## Sn4H8N2S2 (C2/c), +1% biaxial strain in the (001) plane
r²SCAN+rVV10 results
cell length a: 14.41 angstrom
cell length b: 5.603 angstrom
c-axis length: 13.31 angstrom
density: 3.602 g/cm³
nearest-neighbor distance averaged over all atoms: 1.769 angstrom
minimum distance from H to its nearest neighbors: 1.705 angstrom

## WRu$_6$Ti$_5$ (Cmmm, #65)
MS-PBEl results
N(E) within ~0.4 eV of E$_F$: 0.695 states/eV per atom

## La$_4$NiPdN$_4$ (Cmmm, #65)
PBEsol results
mean atomic volume: 16.9 Å^3/atom

## InGa$_6$N$_4$As$_3$ (R3m, #160), -1% biaxial strain in the (0001) plane
r2SCAN results
N(E) within ~0.4 eV of E$_F$: 0.095 states/eV per atom
E$_{strained}$ − E$_{unstrained}$: 2.318 meV per atom
⟨σ$_∥$⟩ (tension positive): -2.200 GPa